DFT results

| Crystal | Symmetry | Theory | Bulk modulus [GPa] |
|---|---|---|---|
| Ca₂Fe₂CP₂ | #12 | r2SCAN | 73 |
| Sr11In7 | Fm-3m | r2SCAN | 26 |